Computed values

| Crystal | Symmetry | Case | Functional | Remark | Substitution energy [eV] |
|---|---|---|---|---|---|
| InSbSe | - | Te incorporated on the Sb sublattice (TeSb) (site 2 of 2) in a sheet, on 1 of 12 sublattice sites | r2SCAN+rVV10 | doubtful: it includes the strain energy of another functional's geometry | 0.72 |
| Al2In4P3As3 | Pmm2, orthorhombic | S incorporated on the P sublattice (SP) (site 2 of 3), on 1 of 6 sublattice sites | MACE-MPA-0+D3(BJ) (machine-learned potential) | - | -0.41 |
| Co3Mn4 | R-3, rhombohedral | Cd incorporated on the Mn sublattice (CdMn) (next to 6 Co and 2 Mn), on 1 of 16 sublattice sites | MACE-MPA-0 (machine-learned potential) | - | 1.57 |
| RhV7 | Im-3m, cubic | Ir incorporated on the Rh sublattice (Ir_{Rh}), on 1 of 4 sublattice sites | GGA-PBEsol | - | -0.68 |
| La9In3N2 | P-3m1 | O substituting for N, 1 in 4 | GGA-PBEsol | - | -2.62 |
| YNaSSe | R3m, rhombohedral | I incorporated on the Se sublattice (ISe), on 1 of 7 sublattice sites | PET-OMat-S (machine-learned potential) | - | 1.11 |
| NiTeO | P4/nmm, tetragonal | Pd incorporated on the Ni sublattice (PdNi), on 1 of 8 sublattice sites | r²SCAN | - | 0.49 |
| AlInP2 | Aem2, orthorhombic | Cd incorporated on the In sublattice (CdIn) (site 1 of 2), on 1 of 8 sublattice sites | PET-MAD-S 1.6 (machine-learned potential) | - | 0.72 |